Simulation summary

compound & symmetry & case & theory & remark & result \\
\hline
Zr3N2 & No. 166 & uniaxial strain ε = +1.2% along [1-100] & r²SCAN+SOC & - & calculated band gap 0.00 eV \\
Mg2In2I3BrCl2 & No. 69 & - & BEEF-vdW & - & atomic volume 33.5 Å^3/atom \\
SrAl2P2 & No. 194 & - & optPBE-vdW & - & formation energy per atom -0.84 eV per atom \\
wurtz-stannite Cu2HgSiS4 & - & - & PET-OMAD-S (machine-learned potential) & - & atomic volume 18.8 Å^3/atom \\
FeCo2AlC & No. 123 & -2% (100) biaxial strain & PBEsol & - & net magnetic moment μ 0.17 μ_B/atom \\
lanthanum orthoantimonate (LaSbO4) & No. 88 & - & r2SCAN & - & K0 121 GPa \\
Mg3BN3 & P4/mmm & -1.2% uniaxial strain along [110] & PBEsol & - & lowest q = 0 optical phonon frequency ν_opt (minus sign if imaginary) 142.1 cm⁻¹; mean κ_lat (T = 300 K) 16.20 W/(m K); lattice contribution to the thermal conductivity normal to the c axis at room temperature 18.76 W/(m K); c-axis κ_lat at room temperature 11.08 W/(m K); κl,avg (300 K, no isotope scattering) 16.65 W/(m K) \\
Ni4MnGe3 & No. 229 & - & r2SCAN & not the ground state & crystallographic density Dx 8.622 g cm⁻³; average distance from each atom to its closest neighbor 2.513 Å; a 5.804 Å; average distance from the Mn site to its 8 nearest neighbors 2.513 Å \\